DFT results

Cs2Fe2O3Se in R32 by r²SCAN -> E_f -1.57 eV per atom
CaZn2P2 in P-3m1 by r²SCAN -> E_f -0.85 eV per atom
LiB₂H₇ in Fdd2 by GGA-PBE -> E_f -0.20 eV per atom
Fe₂O₃ in C2/m by PBE+U -> E_f -1.63 eV per atom; vs experiment: Fe2O3 (α, R-3c): formation enthalpy -824.2 kJ/mol, or -1.708 eV/atom (298 K)
LuCuS2 in R-3m by r²SCAN+rVV10 -> E_f -1.42 eV per atom
V₃Cr₃BP₂ in P6̄2m by r²SCAN -> E_f -0.62 eV per atom
Cr₅Pt₄Ge in P4/m by GGA-PBE -> E_f -0.30 eV per atom
TlLaOSe in P4/nmm by r²SCAN -> E_f -2.25 eV per atom
Sb3S4I in P21/m by r²SCAN+rVV10 -> E_f -0.33 eV per atom
FeW₂N₅ in C222₁ by r²SCAN -> E_f -0.14 eV per atom
Tl3CrBr4Cl in C2/c by r²SCAN+U+rVV10 -> E_f -0.99 eV per atom
CaLu₃Mg₂Ga₃ in Amm2 by r²SCAN -> E_f -0.43 eV per atom
ordered Rb₀.₅Na₀.₅TaO₃ in P4/mmm by r²SCAN -> E_f -2.85 eV per atom
BiCrS₃ in Cmcm by GGA-PBE -> E_f -0.51 eV per atom
α-quartz SiO₂ by LDA -> E_f -3.12 eV per atom; vs experiment: formation enthalpy -910.86 kJ/mol (low quartz, 298.15 K, fluorine combustion calorimetry)
Rb3CoCl5 in I4/mcm by r²SCAN+U -> E_f -1.88 eV per atom
ScTi₄C₄N in I4/m by r²SCAN -> E_f -1.14 eV per atom
K₃Mg₂B₁₁P₁₄ in P2₁ by r²SCAN+rVV10 -> E_f -0.53 eV per atom
LaAuAs₂ in Pnma by r²SCAN -> E_f -0.93 eV per atom
CuScS₂ in P1, treated as non-magnetic by r²SCAN -> E_f -1.47 eV per atom
Tl₂O in P4̄m2 by rev-vdW-DF2 -> E_f -0.56 eV per atom; vs experiment: Tl2O (R-3m): formation enthalpy -42.24 kcal/mol
Li₄Fe₅(PO₄)₆ in P1̄ by r²SCAN -> E_f -2.21 eV per atom
KLiTe in P4/nmm by r²SCAN -> E_f -1.27 eV per atom
NH₄NiCl₃ in I4/mcm by r²SCAN -> E_f -0.78 eV per atom
HgZnMoO4 in F-43m by r²SCAN -> E_f -1.65 eV per atom
ThNi in Pnma by r²SCAN -> E_f -0.39 eV per atom
Cr₄Si₂N₇ in P3̄m1 by r²SCAN -> E_f -0.92 eV per atom
CaBeC in Pnma by r²SCAN -> E_f -0.17 eV per atom
B4CO4 in Cc by r²SCAN -> E_f -1.85 eV per atom
Cs₂O in Pnma by r²SCAN -> E_f -1.06 eV per atom; vs experiment: Cs2O (hexagonal, R-3m): formation enthalpy -1.195 eV/atom (298 K)
ClF5 in Cmc21 by r²SCAN+rVV10 -> E_f -0.72 eV per atom
Re₃Ru₂Be in P6̄2m by r²SCAN -> E_f 0.01 eV per atom